First-principles data

## rhombohedral PbPtF6 [R-3m]
HSE results
theoretical direct band gap: 4.38 eV
density ρ: 7.66 g/cm³
decomposition energy ΔE_d (compound minus competing phases): 21 meV/atom
lab value: density = 7.98 g/cm³ (BaGeF6 type, powder)

## PmMg15Sn8 [F-43m]
r²SCAN results
mean atomic volume: 26.5 Å^3/atom

## RaMn2Bi2 [I4/mmm], double counting: following, kelvin: 600
PBEsol+DMFT at 600 K, paramagnetic results
largest dynamically screened local magnetic moment along a single axis in the paramagnetic phase (DMFT): 4.7 μB
largest unscreened (instantaneous) local moment along one axis within DMFT: 4.74 μB

## hexagonal CeNiGa [P-62m]
r²SCAN results
shear modulus μ: 42 GPa
Young's modulus: 110 GPa